Calculated properties

Crystal  Functional  Bulk modulus [GPa]  experimental value
willemite-II trisilicon tetranitride  r²SCAN  274  Si3N4 (phase not stated): bulk modulus = 235 GPa (ceramic)